Simulation summary

TcSeS in F-43m, #216
functional: r²SCAN
remark: without LO-TO splitting
highest zone-center phonon frequency: 472 cm-1

Rb4Au3Cl in Im-3m, #229
functional: r2SCAN+rVV10
formation energy: -0.73 eV/atom

Be2Sb2O5 in C2/c, #15
functional: HSE
calculated band gap: 3.07 eV

Ni3InAs in P-6m2
functional: PBEsol, Reuss's bound at 300 K
Reuss bulk modulus at 300 K by PBEsol: 141.9 GPa

BiMnSe2I in C2/m, #12
functional: r2SCAN+rVV10
volume: 27.4 Å³/atom

Y2CI2 in R-3m, #166
functional: rev-vdW-DF2
calculated band gap: 0.43 eV

Sc3ZrIn2N2 in P3m1, #156
functional: GGA-PBEsol
logarithmic mean energy of the phonons that couple: 23.7 meV
product of λ and the phonons' mean square energy: 332 meV²

NaMgPO4 in P21/c, #14
functional: r2SCAN+rVV10
formation energy: -2.71 eV/atom

K2CdTe2 in Immm, #71
functional: r2SCAN+rVV10
net magnetic moment: 0.00 μB/atom

Nd4Ti3O12 in R-3, #148
functional: GGA-PBEsol
electronic permittivity: 6.03
lowest optical vibration at Γ: 75 cm⁻¹
highest vibration at Γ, with the longitudinal shift: 757 cm⁻¹
mean frequency of the polar vibrations: 112 cm⁻¹

Na4Bi2Te in I4/mmm, #139
functional: r2SCAN, for the best-conducting or the mean polarisation
energy of the lowest plasmon for the best-conducting or the mean polarisation: 2.83 eV

Na3Al(PO4)2 in P-4c2, #116
functional: r2SCAN+rVV10
formation energy: -2.60 eV/atom